First-principles data

ScCoFeGe2 in I-4m2, -2.25% (001) biaxial strain, out-of-plane dimension fixed | GGA-PBEsol | near-Fermi-level density of states (DOS, window half-width ≈ 0.2 eV) 0.683 states/eV per atom | strain energy 16.19 meV/atom | mean in-plane normal stress in the tension-positive convention -8.192 GPa
Ga3Al2P2As3 in R3m | GGA-PBEsol | ΔHf -0.41 eV per atom
CsTiO6Cl in P312, +2.4% (0001) biaxial strain, out-of-plane dimension fixed | DFT-LDA | strain energy 12.73 meV/atom | mean in-plane normal stress in the tension-positive convention 6.001 GPa
Ti6CN5 in R32 | PBEsol+DMFT | max. long-lived d moment (PM state) 0.192 μB | largest unscreened (instantaneous) d-shell local moment 1.446 μB | quasiparticle mass enhancement factor m*/mb 1.248